Simulation summary

r2SCAN+rVV10 run on Ba12Mg2ZrAs8Te4 (P2) finished: shear modulus μ = 19 GPa, Young's modulus = 48 GPa